intermetallic Sc$_{3}$CoAg$_{2}$ (space group P4/mmm, No. 123), biaxial ε$_{∥}$ = +2.25%, (001) plane by PBEsol -> cell volume per atom 18 Å³ per atom
Ca2Ir4CdSi3 (space group P-4m2) by AM05 -> formation enthalpy -0.7 eV per atom
Cu$_{2}$FeAlO$_{4}$ (copper iron aluminum oxide) (space group P312, No. 149) by GAM (remark: doubtful: it includes the strain energy of another functional's geometry) -> formation enthalpy -1.2 eV per atom
intermetallic Ta$_{3}$Fe$_{2}$Au (space group P4/mmm, No. 123), fixed Zr$_{3}$Fe$_{2}$Au cell by r2SCAN -> average DOS within approximately ±0.2 eV of the Fermi level 0.750 states/eV per atom, electron spin polarization in an energy window around E$_{F}$ 19.10 %, largest local magnetic moment (spin contribution) 1.856 Bohr magnetons
intermetallic Ag$_{4}$NiIn$_{3}$ (space group P2/m, No. 10) by PET-OMat-S (machine-learned potential) -> shear modulus (VRH average) 15.94 GPa, Young's modulus (Voigt–Reuss–Hill average) 44.57 GPa, ν$_{H}$ 0.398, polycrystalline P-wave velocity 3.222 km/s, polycrystalline transverse sound velocity 1.327 km/s, Debye temperature (elastic) 167.2 K
Ca$_{2}$LuAu$_{7}$P$_{3}$ (calcium lutetium gold phosphide) (space group I$\bar{4}$m2, No. 119) by PBEsol (remark: without LO-TO splitting) -> highest phonon wavenumber at q = 0 (without LO–TO splitting) 337 cm-1
Sr$_{2}$MgO$_{2}$I$_{2}$ (space group C2/m, No. 12), biaxial ε$_{∥}$ = -1%, (001) plane by HSE06 -> unit-cell parameter a 12.01 angstrom, cell length b 4.103 angstrom, c lattice constant 8.349 angstrom, mass per unit volume 4.593 g cm⁻³, ⟨d$_{NN}$⟩ 2.419 angstrom, shortest Mg–X distance (X in the first shell) 1.891 angstrom
Ag$_{2}$InSbSe$_{4}$ (space group Cmme, No. 67) by HSE06 (remark: doubtful: it includes the strain energy of another functional's geometry) -> ΔE vs. I$\bar{4}$m2 order -4.642 meV per atom
Nb2MoRu (space group Fm-3m) by PBEsol (remark: doubtful) -> Fermi-surface average of v$_{F}$ 3.591 10⁵ m/s
YIrP (space group P-6m2) by LAK -> average DOS within approximately ±0.2 eV of the Fermi level 0.585 states/eV per atom, Fermi-surface average of v$_{F}$ 5.235 10⁵ m/s
intermetallic MoIr (space group R$\bar{3}$m, No. 166) by PBEsol -> average DOS within approximately ±0.2 eV of the Fermi level 0.807 states/eV per atom, Fermi-surface average of v$_{F}$ 6.380 10⁵ m/s, relative energy E$_{rel}$ (reference: Pmma structure) 219.0 meV per atom
Au2Co2TeO6 (space group C2/m), +1.5% biaxial strain in the (010) plane by HSE06 -> largest local magnetic moment (spin contribution) 2.713 Bohr magnetons
As4SO7 (space group P-1) by sX-LDA -> calculated smallest direct gap 3.900 eV
Sn$_{3}$Mg$_{2}$Se$_{2}$Te$_{3}$ (space group Immm, No. 71), (001) in-plane biaxial strain of +1.5%, no out-of-plane cell relaxation by HSE06 -> calculated smallest direct gap 0.835 eV, E(ε) − E(0) 4.399 meV per atom, mean in-plane normal stress in the tension-positive convention 1.647 GPa
TlPb$_{2}$F$_{5}$ (thallium lead fluoride) (space group I4/mmm, No. 139) by LDA -> lowest zone-center optical phonon frequency (negative if imaginary) 26.39 cm-1
Sc2W2BC2 (space group P1), +0.8% biaxial strain in the (001) plane by HSE06 -> calculated energy band gap 0.0 eV